Crystal  Space group  System  Theory  Remark  Lowest zone-center optical phonon frequency (negative if imaginary) [cm⁻¹]
BaZrO3  I4/mcm, No. 140  -1.5% [001] uniaxial strain  rigid-ion Morse (force field)  doubtful: the result may have an error that comes from the set-up or the analysis  136.8
ZrSnSe3Te  -  freestanding sheet, under an in-plane biaxial strain of +3%  LDA  -  46.91
Na2LiF3  P-3m1, No. 164  (0001) biaxial strain, ε = -1%  PBE  -  128.7
PbCdS2  R-3m, No. 166  -  PBEsol  -  66.88